First-principles data

reduced-density amorphous InGaZnO4 (ρ = 5.24 g cm⁻³), H atom (neighbours Zn at 1.77 Å (which has 4 O), In at 2.38 Å (5 O); nearest O at 2.29 and 2.43 Å) with the most spin in its sphere at interstitial H (charge 0; as H on metal; nearest metals Zn at 1.8 Å, In at 2.4 Å, Zn at 2.6 Å, In at 2.7 Å and Zn at 2.8 Å) by HSE06 on r²SCAN geometries (remark: a learned potential made the glass; the structure isn't a minimum in HSE06; this form is never the stable one in HSE06) => isotropic ¹H HFCC 897 MHz, smallest-magnitude principal value of the ¹H hyperfine tensor 892 MHz, principal value of A(¹H) with the second-largest magnitude 895 MHz, ¹H hyperfine coupling tensor principal component (largest in magnitude) 902 MHz
amorphous indium gallium zinc oxide with an atomic ratio of In:Ga:Zn = 1:4:1, H that isn't a hydroxyl's at an O vacancy holding one H (charge 0; with one electron trapped on metals) by DFT (r2SCAN) (remark: not checked against measurements; a learned potential made the glass; such forms are almost never the stable ones; some sites may ionize in a larger cell; some sites aren't minima in HSE06) => mean ¹H Fermi contact hyperfine coupling across 8 sites 67 MHz, lowest ¹H A_iso among 8 sites 1 MHz, maximum isotropic ¹H hyperfine coupling constant over 8 sites 299 MHz, spread (1 s.d.) of the isotropic hyperfine constant a_iso of ¹H among 8 sites 103 MHz
a-GaZnO (Ga:Zn = 5:1), H atom (neighbours Ga at 1.66 Å (which has 3 O), Ga at 1.78 Å (4 O); nearest O at 2.56 and 2.57 Å) at an O vacancy holding one H (charge 0; as H on metal; the missing O was bonded to 3 Ga; nearest metals Ga at 1.7 Å, Ga at 1.8 Å, Ga at 2.4 Å, Ga at 3.4 Å and Ga at 3.7 Å) by DFT (r2SCAN) (remark: not checked against measurements; a learned potential made the glass; this form is never the stable one in HSE06) => isotropic ¹H HFCC 3 MHz, smallest-magnitude principal value of the ¹H hyperfine tensor 1.8 MHz, principal value of A(¹H) with the second-largest magnitude 2.1 MHz, ¹H hyperfine coupling tensor principal component (largest in magnitude) 5.0 MHz
amorphous indium gallium zinc oxide with an atomic ratio of In:Ga:Zn = 1:1:2, H atom (neighbours Zn at 1.72 Å (which has 4 O), In at 1.85 Å (4 O); nearest O at 2.42 and 2.56 Å) at interstitial H (charge 0; as H on metal; nearest metals Zn at 1.7 Å, In at 1.8 Å, Zn at 2.7 Å, Ga at 3.3 Å and In at 3.4 Å) by HSE06 on r²SCAN geometries (remark: a learned potential made the glass; the structure isn't a minimum in HSE06; this form is never the stable one in HSE06) => isotropic ¹H HFCC 341 MHz, smallest-magnitude principal value of the ¹H hyperfine tensor 338 MHz, principal value of A(¹H) with the second-largest magnitude 341 MHz, ¹H hyperfine coupling tensor principal component (largest in magnitude) 343 MHz